Simulation summary

Crystal & Symmetry & Method & Bulk modulus [GPa] \\
\hline
N$_{19}$Zr$_{14}$ & C2/m & r2SCAN & 189 \\
RbKCuVSe4 & C2/c & r2SCAN+rVV10 & 23 \\